First-principles data

orthorhombic Pd8AuIn2 intermetallic (space group Immm) by r²SCAN+SOC (remark: doubtful: it includes the strain energy of another functional's geometry) -> E_form -0.3 eV atom⁻¹
fergusonite lutetium tantalate (space group C2/c), Ni substitutional on Ta, on 1 of 4 sublattice sites by AM05 -> net spin magnetic moment per cell 1 Bohr magnetons, maximum local spin moment 0.293 Bohr magnetons
tetragonal Hf5Zn intermetallic (space group P4/mmm) by r2SCAN -> average DOS within approximately ±0.2 eV of the Fermi level 1.064 states/eV per atom
cubic nickel digermanide (space group Fm-3m), neutral C interstitial, calculated in a cell of 24 atoms by r2SCAN -> average DOS within approximately ±0.4 eV of the Fermi level 0.381 states/eV per atom
trigonal Hf3 Se9 Te1 V2 (space group P3m1), neutral O interstitial, calculated in a cell of 45 atoms by PBEsol+DMFT -> largest persistent d-electron local moment in the paramagnet 1.887 Bohr magnetons, largest instantaneous d-shell magnetic moment 2.477 Bohr magnetons
tetragonal Sr2Ir4ZnSn3 intermetallic (space group P-4m2), neutral Ir-site vacancy (site 2 of 3), 30-site supercell, all Δμ = 0 relative to the elemental phases by PET-OMat-S (machine-learned potential) -> energy of formation 0.5 eV
orthorhombic iridium monoboride (space group Pnma), (010) surface, 7.6 Å slab by PBEsol -> surface energy γ 2.4 J/m^2
tetragonal MgNbCo2 intermetallic (space group P4/mmm), (110) surface, 8.6 Å slab by HSE06 (remark: doubtful) -> vacuum work function 4.2 eV
monoclinic Al4 As2 Cd1 P1 Sb1 Se1 (space group Pm) by HSE06 -> mean nearest-neighbour (NN) distance of arsenic for a coordination number of 4 2.484 Å, mean nearest-neighbour (NN) distance of phosphorus for a coordination number of 4 2.418 Å
rhombohedral cobalt telluride (Co3Te4) (space group R-3m), neutral Te-site vacancy (site 2 of 2), supercell of 28 atoms, under cobalt-rich conditions by r²SCAN+rVV10 (remark: doubtful) -> energy of formation 1.0 eV
hexagonal Ti4Ir3 intermetallic (space group P63/m), (10-10) surface, 12.9 Å slab by r²SCAN+SOC -> vacuum work function 3.8 eV
tetragonal La5In3 intermetallic (space group I4/mcm), (101) surface, 13.8 Å slab by BLYP (remark: doubtful: it includes the strain energy of another functional's geometry) -> surface energy γ 0.6 J/m^2